Calculated properties

formula	space group	theory	lattice thermal conductivity (LTC) along the highest-LTC direction, HSE06-BTE, 300 K [W/(m K)]
AgZnGaSe3	Cm	HSE06	3.26
Ca2Ni3O8	C2/m	HSE06	25.56